Simulation summary

gas-phase reaction RuF3 + SiH4 → RuHF2 + SiH3F
functional: ωB97M-V//PBE0-D3(BJ)
remark: not checked against measurements; the reactants first form a complex; oxidative addition wasn't searched
apparent enthalpy barrier of the single step at 298 K, relative to infinitely separated reactants: -35.4 kJ mol⁻¹
ΔG^‡ at 298 K, 1 bar for one step, referenced to isolated reactants: 6 kJ mol⁻¹
ΔG^‡ at 500 K, 1 bar for one step, referenced to isolated reactants: 35 kJ mol⁻¹
ΔG^‡ at 700 K, 1 bar for one step, referenced to isolated reactants: 64 kJ mol⁻¹

Ni(CH2CHCH2)2 + HCl → Ni(CH2CHCH2)Cl + CH3CHCH2 (gas-phase protonolysis)
functional: PW6B95-D3(BJ)//ωB97X-D3(BJ)
remark: the same calculation in ωB97M-V missed its lab check on activation energies
Δ‡H at 298 K (singlet PES, referenced to separated reactants): 38.5 kJ mol⁻¹

gas-phase reaction Al(CH2CHCH2)(N(CH3)2)2 → AlH(CH2CHCH2)(N(CH3)2) + CH3NCH2
functional: RPBE//PBE0-D3(BJ)
remark: the same calculation in ωB97M-V missed its lab check on main-group barriers
one-step enthalpy of activation, 298 K: 150.6 kJ mol⁻¹

gas-phase reaction CdMe2 + HF → CdMeF + CH4
functional: PBE0-D3(BJ)
remark: not checked against measurements; the barrier from the reactants' complex may be much higher
apparent enthalpy barrier of the single step at 298 K, relative to infinitely separated reactants: 30.5 kJ mol⁻¹
single-step activation entropy from isolated reactants at T = 298 K, p = 1 bar: -112 J/(mol K)

the gas-phase reaction CoCl2(tmeda) + HF → CoFCl(tmeda) + HCl, tmeda: tetramethylethylenediamine
functional: PBE0-D3(BJ)
remark: not checked against measurements; the saddle lies below the separated products; the barrier from the reactants' complex may be much higher
apparent enthalpy barrier of the single step at 298 K, relative to infinitely separated reactants: 7.5 kJ mol⁻¹
single-step activation entropy from isolated reactants at T = 298 K, p = 1 bar: -150 J/(mol K)

the gas-phase reaction TeH(tBu) → Te + isobutane
functional: PBE0-D3(BJ)
remark: not checked against measurements; the products need a change of spin
Δ‡H at 298 K (one step): 156.1 kJ mol⁻¹
entropy of activation at 298 K and 1 bar (one step): 0 J/(mol K)

gas-phase reaction Sc(Me-amd)3 → Sc(Me-amd)2(CH3) + CH3NCNCH3, Me-amd: N,N'-dimethylacetamidinate
functional: optB88-vdW//PBE0-D3(BJ)
remark: the same calculation in ωB97M-V missed its lab check on main-group barriers; the saddle lies below the separated products; a bond opens before this saddle, over an unknown barrier
one-step enthalpy of activation, 298 K: 218.2 kJ mol⁻¹

gas-phase reaction HF + SiCl(OSiH3)3 → HCl + SiF(OSiH3)3, second reactant: a molecular model of a chloride; surface modeled: silica
functional: CCSD(T)//ωB97X-D3(BJ)
remark: not checked against measurements
Δ‡H at 298 K (singlet PES, referenced to separated reactants): 117.5 kJ mol⁻¹

gas-phase reaction Se(OEt)2 → SeH(OEt) + MeCHO
functional: ωB97M-V//PBE0-D3(BJ)
remark: not checked against measurements
Δ‡H at 298 K (one step): 197.0 kJ mol⁻¹
G_TS − G_reactants at 298 K and 1 bar, single step: 199 kJ mol⁻¹
G_TS − G_reactants at 500 K and 1 bar, single step: 200 kJ mol⁻¹
G_TS − G_reactants at 700 K and 1 bar, single step: 200 kJ mol⁻¹

NbCl5 + SiH2Cl2 → NbHCl4 + SiHCl3 (gas-phase ligand exchange)
functional: ωB97M-V//ωB97X-D3(BJ)
remark: not checked against measurements
Δ‡H at 298 K (singlet PES, referenced to separated reactants): 61.8 kJ mol⁻¹

gas-phase reaction Ru(C2H5)Cp(CO) + Si(CH3)(OSiH3)3 → Ru(Si(OSiH3)3)(C2H5)(CH3)Cp(CO), second reactant: a molecular model of a methyl; surface modeled: a low-k organosilicate
functional: r²SCAN-D4//ωB97X-D3(BJ)
remark: not checked against measurements; another of the model's groups binds in the highest saddle, which may lie too low; part of the path wasn't followed, so the barrier may be higher
Δ‡H at 298 K (singlet PES, referenced to separated reactants): 63.9 kJ mol⁻¹

gas-phase reaction CH2ICHO → CH2CO + HI
functional: RPBE//ωB97M-V
remark: the same calculation in ωB97M-V missed its lab check on main-group barriers
one-step enthalpy of activation, 298 K: 152.3 kJ mol⁻¹

gas-phase reaction SiI(CH3)3 → Si(CH2)(CH3)2 + HI
functional: optB88-vdW//ωB97M-V
remark: the same calculation in ωB97M-V missed its lab check on main-group barriers; the saddle lies below the separated products
one-step enthalpy of activation, 298 K: 257.0 kJ mol⁻¹

formation of CH3Si(CH3)2SiH2Cl from SiCl(CH3)3 and SiH2 via gas-phase insertion
functional: PW6B95-D3(BJ)//ωB97X-D3(BJ)
remark: the same calculation in ωB97M-V missed its lab check on activation energies
Δ‡H at 298 K (singlet PES, referenced to separated reactants): -21.8 kJ mol⁻¹

gas-phase reaction Al(C2H5)2Br → AlH(C2H5)Br + C2H4
functional: ωB97M(2)//PBE0-D3(BJ)
remark: the same calculation in ωB97M-V missed its lab check on main-group barriers
one-step enthalpy of activation, 298 K: 143.5 kJ mol⁻¹

gas-phase reaction P(NHMe)3 → PH(NHMe)2 + HN=CH2
functional: r²SCAN-D4//PBE0-D3(BJ)
remark: not checked against measurements
Δ‡H at 298 K (one step): 248.1 kJ mol⁻¹

gas-phase reaction SiCl3N(CH3)2 → CH3NCH2 + SiHCl3
functional: rev-vdW-DF2//PBE0-D3(BJ)
remark: the same calculation in ωB97M-V missed its lab check on main-group barriers
one-step enthalpy of activation, 298 K: 282.1 kJ mol⁻¹

the gas-phase reaction NbF5 + SiH4 → NbHF4 + SiH3F
functional: ωB97M(2)//PBE0-D3(BJ)
remark: not checked against measurements
apparent enthalpy barrier of the single step at 298 K, relative to infinitely separated reactants: 76.5 kJ mol⁻¹

gas-phase reaction CH3CH2NHCH3 → CH3NH2 + C2H4
functional: ωB97M-V//PBE0-D3(BJ)
remark: this method missed its lab check on main-group barriers
one-step enthalpy of activation, 298 K: 273.5 kJ mol⁻¹

gas-phase reaction SiCl3(CH2CH2CH3) + SiF(OSiH3)3 → SiFCl2(CH2CH2CH3) + SiCl(OSiH3)3, second reactant: a molecular model of a fluoride; surface modeled: silica
functional: ωB97M-V//ωB97X-D3(BJ)
remark: not checked against measurements
Δ‡H at 298 K (singlet PES, referenced to separated reactants): 154.0 kJ mol⁻¹

gas-phase reaction BiH2(vinyl) → BiH3 + C2H2
functional: ωB97M(2)//ωB97M-V
remark: not checked against measurements; a lower saddle may have been missed
Δ‡H at 298 K (one step): 288.1 kJ mol⁻¹

gas-phase reaction MoCl5 + cyclo[NHSiH2NHSiH2] → Mo(cyclo[NSiH2NHSiH2])Cl4 + HCl, second reactant: a molecular model of a silazane ring of two Si; surface modeled: silicon nitride
functional: PW6B95-D3(BJ)//ωB97X-D3(BJ)
remark: not checked against measurements; a structure keeps a stray imaginary mode
ΔH‡ (298 K, doublet path, vs. separated reactants): -10.6 kJ mol⁻¹

gas-phase reaction WCl5 + Si(OCH3)(OSiH3)3 → W(CH3O)Cl4 + SiCl(OSiH3)3, second reactant: a molecular model of a methoxy group; surface modeled: silica
functional: PBE0-D3(BJ)//ωB97X-D3(BJ)
remark: not checked against measurements; strong spin-orbit coupling is left out
ΔH‡ (298 K, doublet path, vs. separated reactants): 17.8 kJ mol⁻¹

the gas-phase protolysis Ir(acac)(CO)2 + HN(CH3)2 → Ir(N(CH3)2)(CO)2 + Hacac, Hacac: acetylacetone (enol), acac: acetylacetonate
functional: PBE0-D3(BJ)//ωB97X-D3(BJ)
remark: the same calculation in ωB97M-V missed its lab check on activation energies; the saddle lies below the separated products; a lower saddle may exist
Δ‡H at 298 K (singlet PES, referenced to separated reactants): 85.5 kJ mol⁻¹

the gas-phase reaction BiH2Ph → BiH + C6H6
functional: PBE0-D3(BJ)
remark: not checked against measurements; the products need a change of spin
Δ‡H at 298 K (one step): 110.9 kJ mol⁻¹
entropy of activation at 298 K and 1 bar (one step): -9 J/(mol K)

bimolecular gas-phase abstraction step H + GeH4 → GeH3 + H2
functional: ωB97M-V//ωB97X-D3(BJ)
remark: this method missed its lab check on activation energies
ΔH‡ (298 K, doublet path, vs. separated reactants): 8.5 kJ mol⁻¹

the gas-phase reaction AlH2(SiH3) → AlH + SiH4
functional: ωB97M(2)//PBE0-D3(BJ)
remark: not checked against measurements
Δ‡H at 298 K (one step): 183.2 kJ mol⁻¹

gas-phase reaction MoO2HBr → MoO2 + HBr
functional: ωB97M-V//PBE0-D3(BJ)
remark: not checked against measurements; the saddle lies below the separated products; spin-contaminated; the products need a change of spin
Δ‡H at 298 K (one step): 254.2 kJ mol⁻¹
G_TS − G_reactants at 298 K and 1 bar, single step: 248 kJ mol⁻¹
G_TS − G_reactants at 500 K and 1 bar, single step: 246 kJ mol⁻¹
G_TS − G_reactants at 700 K and 1 bar, single step: 244 kJ mol⁻¹

gas-phase reaction Rh(iPr-amd)(C2H4)2 + NH3 → Rh(NH2)(C2H4)2 + HiPr-amd, iPr-amd: N,N'-diisopropylacetamidinato
functional: ωB97M-V//PBE0-D3(BJ)
remark: not checked against measurements; the saddle lies below the separated products; the barrier from the reactants' complex may be much higher
apparent enthalpy barrier of the single step at 298 K, relative to infinitely separated reactants: 8.1 kJ mol⁻¹
ΔG^‡ at 298 K, 1 bar for one step, referenced to isolated reactants: 58 kJ mol⁻¹
ΔG^‡ at 500 K, 1 bar for one step, referenced to isolated reactants: 91 kJ mol⁻¹
ΔG^‡ at 700 K, 1 bar for one step, referenced to isolated reactants: 124 kJ mol⁻¹

gas-phase reaction CH3N(CH3)CHO → HN(CH3)2 + CO
functional: optB88-vdW//PBE0-D3(BJ)
remark: the same calculation in ωB97M-V missed its lab check on main-group barriers
one-step enthalpy of activation, 298 K: 311.6 kJ mol⁻¹

gas-phase oxygen transfer MoO2(acac)2 + CO → MoO(acac)2 + CO2, acac: acetylacetonate
functional: PW6B95-D3(BJ)//ωB97X-D3(BJ)
remark: the same calculation in ωB97M-V missed its lab check on activation energies; spin-contaminated
Δ‡H at 298 K (singlet PES, referenced to separated reactants): 113.0 kJ mol⁻¹

gas-phase reaction ZrH4 + H2O → ZrH3(OH) + H2
functional: ωB97M-V//PBE0-D3(BJ)
remark: not checked against measurements; the reactants first form a complex; the barrier from the reactants' complex may be much higher
apparent enthalpy barrier of the single step at 298 K, relative to infinitely separated reactants: -53.8 kJ mol⁻¹
ΔG^‡ at 298 K, 1 bar for one step, referenced to isolated reactants: -18 kJ mol⁻¹
ΔG^‡ at 500 K, 1 bar for one step, referenced to isolated reactants: 6 kJ mol⁻¹
ΔG^‡ at 700 K, 1 bar for one step, referenced to isolated reactants: 31 kJ mol⁻¹